First-principles data

Crystal, Space group, System, Method, Remark, γ_surf [J m⁻²]
rhombohedral CaNi3, "R-3m, #166", (10-10) slab, DFT-r2SCAN, -, 1.52
monoclinic Al(SeH)Se, "Pm, #6", (101) slab, DFT-r2SCAN, -, 0.11
orthorhombic Nb5B6, "Cmmm, #65", (010) slab, DFT-r2SCAN, -, 3.37
monoclinic Sc5SiTe5, "C2/m, #12", (20-1) slab, r2SCAN+rVV10, -, 0.66
hexagonal Ni5In, "P6/mmm, #191", (11-21) slab, DFT-r2SCAN, -, 1.75
tetragonal Ga2SiTe, "I-42d, #122", (112) slab, r2SCAN+rVV10, may be polar, 0.91
tetragonal La8Ge5Se, "I-4, #82", (101) slab, DFT-r2SCAN, -, 0.93
chalcopyrite MgSnP2, -, (100) slab, DFT-r2SCAN, -, 0.86
rhombohedral AlSiTe, "R-3m, #166", (0001) slab, DFT-r2SCAN, -, 0.03
hexagonal LiSrP, "P63/mmc, #194", (11-20) slab, DFT-r2SCAN, -, 0.78
orthorhombic CuPS, "Pnma, #62", (011) slab, DFT-r2SCAN, -, 0.47
Mo5B6, Cmmm, (081) surface, DFT-r2SCAN, -, 2.39
orthorhombic Ca3MgO4, "Cmmm, #65", (201) slab, DFT-r2SCAN, -, 0.75
orthorhombic molybdenum digermanide, -, (101) slab, DFT-r2SCAN, -, 1.83
Rb2KAlO3, Cmme, (111) surface, DFT-r2SCAN, -, 0.47
orthorhombic CaPb2Bi2, "Cmcm, #63", (010) slab, DFT-r2SCAN, -, 0.24